compound	space group	system	functional	remark	result
Sr2HfSnO6	Fm-3m	-	DFT-PBEsol	-	ρ 6.942 g cm⁻³; mean nearest-neighbour (NN) spacing 2.207 angstrom; lattice constant a 8.163 angstrom; average distance from the Hf site to its 6 nearest neighbors 2.044 angstrom
YSc2N3	Immm	at a pressure of 8 GPa	DFT-PBE	-	lowest q = 0 optical phonon frequency ν_opt (minus sign if imaginary) 180.1 1/cm
triiron silicide (Fe3Si)	Pm-3m	-	DFT-PBEsol	doubtful	density of states within about 0.2 eV of the Fermi energy 0.789 states/eV per atom; near-EF spin polarization -61.32 %
Ti6GaBSb	P-6	-	DFT (LDA)	-	V/N 15 Å³ per atom
CrFe4Co10Ga5	R-3m	-	DFT-PBE	-	V/N 12 Å³ per atom
WMoSTe3	P3m1	+2% uniaxial strain along [1-100]	rVV10	-	total energy per atom referenced to zero strain 3.742 meV atom⁻¹; uniaxial stress (tension positive) 2.430 GPa
AlGa2N2As	I-4m2	-	MACE-MPA-0 (machine-learned potential)	doubtful: it relaxed to a cell whose proportions differ from the given one's by over 8%	lowest q = 0 optical phonon frequency ν_opt (minus sign if imaginary) 84.40 1/cm
GaB2N2P	P3m1	at the lattice parameters of AlB2N2P	DFT-PBE	-	θD^el 865.7 K